Cd$_{4}$S$_{2}$TeSe [Amm2] | r²SCAN | formation energy per atom -0.69 eV per atom